Computed values

ordered Cd₀.₅Zn₀.₅S₀.₅Se₀.₅ (P2/m) / GGA-PBEsol / formation energy from the elements: -0.45 eV/atom
Ba2CaS3 (P-3m1) / GGA-PBEsol / formation energy from the elements: -2.13 eV/atom